Cs2ClBr (R-3m) was studied in r2SCAN+SOC (remark: doubtful), where its hole effective mass m_h* harmonically averaged over directions equals 2.550 m_0.
Within PBE, monoclinic Al₅YN₆ (#12) is found to have a hole effective mass m_h* harmonically averaged over directions of 0.514 m_0.
orthorhombic Sn₄SrBa₃O₁₂ (#25) was studied in AM05 (remark: doubtful), where its hole effective mass m_h* harmonically averaged over directions equals 1.671 m_0.
monoclinic magnesium metagermanate (MgGeO₃) (#12) was studied in LDA (remark: doubtful), where its hole effective mass m_h* harmonically averaged over directions equals 6.508 m_0.
monoclinic GaInSe₂ (#6) was studied in PBE+D3(BJ), where its hole effective mass m_h* harmonically averaged over directions equals 0.150 m_0.
A freestanding sheet of monoclinic MoWS₃Se (#8) (2-layer) was studied in LDA, where its hole effective mass m_h* harmonically averaged over directions equals 1.199 m_0.
Within PBEsol, monoclinic AgNaGeS₃ (#4) is found to have a hole effective mass m_h* harmonically averaged over directions of 1.200 m_0.
trigonal yttrium orthoaluminate (YAlO₃) (#156) was studied in RPBE, where its hole effective mass m_h* harmonically averaged over directions equals 1.342 m_0.
hexagonal CaCdPCl (#187) was studied in PBE, where its hole effective mass m_h* harmonically averaged over directions equals 0.083 m_0.
rhombohedral Pb₃Si₂GeCl₁₈ (#155) was studied in PBE+D3(BJ) (remark: doubtful), where its hole effective mass m_h* harmonically averaged over directions equals 3.374 m_0.
Within PBE, YLuNb2O8 (P1) (remark: doubtful) is found to have a hole effective mass m_h* harmonically averaged over directions of 2.323 m_0.
Within LDA+U, orthorhombic MoCrW₂O₁₂ (#38) (remark: doubtful: the gap is so narrow that the bands may be inverted) is found to have a hole effective mass m_h* harmonically averaged over directions of 0.698 m_0.
monoclinic Li₂N₂SO₅ (#5) was studied in LDA (remark: doubtful), where its hole effective mass m_h* harmonically averaged over directions equals 1.555 m_0.
InGaAlN3 (P21) was studied in PBE+D3, where its hole effective mass m_h* harmonically averaged over directions equals 0.467 m_0.
monoclinic PbSn₂Mg₃S₃Se₃ (#8) was studied in PBE, where its hole effective mass m_h* harmonically averaged over directions equals 0.281 m_0 and its ΔE_mix vs. R3m MgPbSSe and R3m MgSnSSe equals 0.413 meV/atom.
Within r2SCAN+D3(BJ)-ATM, trigonal Al₆As₅P (#157) is found to have a hole effective mass m_h* harmonically averaged over directions of 0.352 m_0, a Hill shear modulus of 44.86 GPa, an E_Hill of 113.4 GPa, a maximum zone-centre phonon frequency ω_max of the modelled cell of 416.7 cm-1 and a ΔE_mix vs. P63mc AlP and P63mc AlAs of 1.851 meV/atom.
Within PBE+D3(BJ), rhombohedral Ga₂In₂Te₃S (#160) is found to have a hole effective mass m_h* harmonically averaged over directions of 0.338 m_0, a Hill shear modulus of 16.10 GPa, an E_Hill of 40.41 GPa, a stiffness matrix element C11 of 62.59 GPa, a stiffness matrix element C12 of 22.01 GPa and a stiffness matrix element C13 of 12.98 GPa.
Within PBE+D3(BJ), a sheet of ZrSSe (P3m1) (5 layers) is found to have a hole effective mass m_h* harmonically averaged over directions of 0.219 m_0.
Within optB88-vdW, monoclinic GaInSc₄Y₆N₁₂ (#12) is found to have a hole effective mass m_h* harmonically averaged over directions of 0.424 m_0.
Within PBEsol, monoclinic Al₃InSc₄N₈ (#10) is found to have a hole effective mass m_h* harmonically averaged over directions of 0.329 m_0, a Hill shear modulus of 156.3 GPa and an E_Hill of 377.1 GPa.
Within PBEsol, CdPdO2 (Pmna) (remark: doubtful) is found to have a hole effective mass m_h* harmonically averaged over directions of 1.131 m_0.
rhombohedral NbTaNa₂O₆ (#146) was studied in PBE (remark: doubtful), where its hole effective mass m_h* harmonically averaged over directions equals 3.412 m_0.
Within PBE, monoclinic InAl₃BP₅ (#8) (remark: doubtful) is found to have a hole effective mass m_h* harmonically averaged over directions of 0.318 m_0.
A sheet of Sc2Te3 (R-3m) (3 layers) was studied in PBE+D3(BJ) (remark: doubtful: the gap is so narrow that the bands may be inverted), where its hole effective mass m_h* harmonically averaged over directions equals 0.162 m_0.
Within PBE, rhombohedral ZnMgGe₂O₆ (#146) (remark: doubtful) is found to have a hole effective mass m_h* harmonically averaged over directions of 2.476 m_0.
2H-molybdenum ditelluride was studied in LDA, where its hole effective mass m_h* harmonically averaged over directions equals 1.530 m_0.
Within PBE+D3(BJ), orthorhombic SnGeSi₆O₁₆ (#69) is found to have a hole effective mass m_h* harmonically averaged over directions of 1.371 m_0.
Within r2SCAN, monoclinic AlGaIn₃P₂As₃ (#8) is found to have a hole effective mass m_h* harmonically averaged over directions of 0.365 m_0 and a ΔE_mix vs. Cm In₄AlP₂As₃ and Cm Ga₄AlP₂As₃ of 8.765 meV/atom.
Within PBE, orthorhombic Zn₄HgSe₄Te (#44) is found to have a hole effective mass m_h* harmonically averaged over directions of 0.122 m_0, a Hill shear modulus of 22.53 GPa, an E_Hill of 58.83 GPa, a Poisson's ratio (Hill) of 0.306 and a longitudinal sound speed in the polycrystalline material of 3.738 km/s.
Within r2SCAN, In3Al3Ga2As8 (Pm) is found to have a hole effective mass m_h* harmonically averaged over directions of 0.171 m_0.
monoclinic Ti₃F₆Br₄Cl₂ (#12) was studied in PBE+D3(BJ), where its hole effective mass m_h* harmonically averaged over directions equals 1.510 m_0 and its maximum zone-centre phonon frequency ω_max of the modelled cell equals 586.2 cm-1.
Within PBE, Mg3CdZn4Se8 (P3m1) is found to have a hole effective mass m_h* harmonically averaged over directions of 0.330 m_0 and a ΔE_mix vs. P3m1 CdZnSe₂ and P3m1 MgZnSe₂ of 0.002 meV/atom.